First-principles data

formula, symmetry, system, theory, result, lab value
alpha-gallium(III) oxide, -, +2.4% biaxial strain in the (10-10) plane, HSE06 hybrid DFT, calculated bandgap energy 4.19 eV, "unstrained Ga2O3 (α, corundum, R-3c): band gap = 5.1 eV"
Li2MgGeS4, I-4, -, BLYP, volume 22.2 Å^3/atom, -
KAuPSe₃, "C2/m, no. 12", +1.2% uniaxial strain along [100], MACE-MPA-0 (machine-learned potential), volume 28.5 Å^3/atom, -
ZrTaRu2, P4/mmm, "+2.4% uniaxial strain along [100], other dimensions held", HSE06 hybrid DFT, "DOS near EF (about ±0.2 eV) 0.641 states/eV per atom; average band velocity magnitude at EF 4.163 10⁵ m/s; energy relative to the unstrained structure 13.14 meV/atom; σ (uniaxial, tension positive) 9.923 GPa", -